| formula | symmetry | functional | remark | result |
|---|---|---|---|---|
| fluorite-type silica | Fm$\bar{3}$m, No. 225 | PBEsol | - | relative energy (rutile phase = 0) 1069 meV/atom |
| antifluorite lithium selenide | - | vdW-DF-cx | - | electron effective mass 0.38 m_0 |
| CaAl2Si2-type BaCd$_2$As$_2$ | P$\bar{3}$m1, No. 164 | PET-OMAD-S (machine-learned potential) | without LO-TO splitting | highest phonon wavenumber at q = 0 (without LO–TO splitting) 161 1/cm |
| NaTl-type LiCd | Fd-3m | r²SCAN | - | average DOS within approximately ±0.2 eV of the Fermi level 0.315 states/eV per atom; mean Fermi speed 10.83 10⁵ m/s |